Computed values

## monoclinic gallia, Be dopant on a Ga site, charge +1, spin 1, on the Ga site with 4 O at a mean 1.84 Å, about C1 symmetry, nucleus: Ga with 4 O at 1.81 to 1.93 Å, 3.37 Å from the atom with the most spin
hybrid DFT (HSE06) results
remark: a lower, rearranged state exists; the isotropic part lacks core polarization
smallest-magnitude principal value of the ⁶⁹Ga hyperfine tensor: -32.1 MHz
⁶⁹Ga principal hyperfine coupling constant (second largest in magnitude): -33.1 MHz
gallium-69 hyperfine parameter along the principal axis of strongest coupling: -34.3 MHz